First-principles data

Formula; Symmetry; System; Method; Remark; Result; observed
cubic ZrNi4Cu; F-43m; neutral V(Ni), 24 atoms/cell; DFT-r2SCAN; -; density of states within about 0.4 eV of the Fermi energy 0.733 states/eV per atom; -
monoclinic FrCuCl3; C2/c; neutral V(Cu), 30 atoms/cell; PBEsol+SOC; doubtful: the moment doesn't fit the electron count, so bands are partly filled on this k-mesh; "total spin moment m_s of the cell 3.199 Bohr magnetons; maximum local spin moment 0.463 Bohr magnetons; magnitude of the largest atomic orbital magnetic moment 0.044 Bohr magnetons"; -
tetragonal W3Si4; I4/mmm; -; DFT-PBEsol; -; "density of states within about 0.2 eV of the Fermi energy 0.166 states/eV per atom; Hill shear modulus 189.4 GPa; Hill-averaged Young's modulus 452.0 GPa; C11 412.1 GPa; C12 163.8 GPa; C13 140.6 GPa"; -
tetragonal ZrRhAg2; I4/mmm; (100) face, film thickness 3.8 Å; SG4; -; E_vac − E_F 3.95 eV; -
CsKAcBiTe4; P2/m; -; DFT-PBEsol; -; formation energy -0.99 eV per atom; -
monoclinic AuTe2Cl; Cm; (010) face, film thickness 8.0 Å; DFT-HSE06; -; electron affinity (EA) 5.51 eV; -
monoclinic LuBiO4; C2/c; -; DFT-PBEsol; -; volume per atom 12.6 Å³ per atom; -
tetragonal Ga4SnSb2Se; I-42m; Te(Sb), 1 of 8 replaced; DFT (LDA); doubtful: it includes the strain energy of another functional's geometry; ΔE_sub 0.09 eV; -
La6In2O; Fm-3m; neutral In vacancy, 36-atom cell, from the pure elements; MS1; doubtful: it includes the strain energy of another functional's geometry; formation energy E_f 3.28 eV; -
hexagonal Ti6CuGa2; P-62m; Hf(Ti) (12-fold site), 1 of 18 replaced; PET-OMat-S (machine-learned potential); -; ΔE_sub 0.07 eV; -
Zr3GaN; Cmcm; H substituting for N, 1 in 6; MACE-MPA-0 (machine-learned potential); -; ΔE_sub 3.23 eV; -
triclinic Cu3Nb2O8; P-1; -; DFT-r2SCAN; not the ground state; bulk elastic modulus 117 GPa; -
tetragonal HfFe4Ge2; P42/mnm; (100) face, film thickness 10.4 Å; r²SCAN+rVV10; -; "density of states within about 0.2 eV of the Fermi energy 0.470 states/eV per atom; spin polarization near E_F -3.17 %; maximum local spin moment 3.143 Bohr magnetons"; -
BaNiGe; -; (001) thin film, around 8 Å in thickness, indices relative to the ordered structure's axes, outermost Ge exchanged for Sn; DFT-PBEsol; -; E_vac − E_F 4.25 eV; -
hexagonal PdAu3Cu2In3; P-62m; -; BLYP; doubtful: it includes the strain energy of another functional's geometry; formation energy 0.02 eV per atom; -
orthorhombic Ga3NPAs; Imm2; (100) face, film thickness 5.5 Å; DFT-r2SCAN; -; E_surf 0.89 J/m^2; -
CaAu6Zn6; P6/mmm; neutral Zn vacancy, 39-atom cell; DFT-PBEsol; -; "average outward relaxation of the first-neighbor shell around the defect -0.063 angstrom; maximum host-atom displacement 0.156 angstrom"; -
trigonal CoAs2O6; P-31m; (11-20) face, film thickness 9.6 Å; PET-OMat-S (machine-learned potential); not the ground state; E_surf 1.07 J/m^2; -
orthorhombic Ba2CdBi2; Cmc21; (100) face, film thickness 10.0 Å; DFT-PBEsol; -; computed smallest valence-to-conduction band gap at the same k-point 0.446 eV; -
Sc2AlN; P63/mmc; In substituting for Al, 1 in 8; DFT (LDA); doubtful: it includes the strain energy of another functional's geometry; ΔE_sub -0.36 eV; -
ordered ZrS0.5Se1.5; -; nanosheet; DFT-r2SCAN; -; valence band maximum below the vacuum level 6.10 eV; -
orthorhombic Cs2ZnSi; Cmcm; neutral Cu(i), 32 atoms/cell; DFT (LDA); doubtful; "total spin moment m_s of the cell 0.484 Bohr magnetons; maximum local spin moment 0.161 Bohr magnetons"; -
Rb2K2BeAs2; -; (11-20) thin film, around 8 Å in thickness, indices relative to the ordered structure's axes, outermost Be exchanged for Fe; DFT-PBEsol; -; "average distance from each atom to its closest neighbor 2.833 angstrom; vertical distance between the top and bottom atoms 6.563 angstrom; nearest-neighbour separation between a substitutional atom and the host film 2.267 angstrom"; -
monoclinic mercuric telluride; C2; -; DFT-PBEsol; -; computed VBM–CBM gap 0.31 eV; HgTe (phase not stated): band gap 0.0 eV (zero-gap material)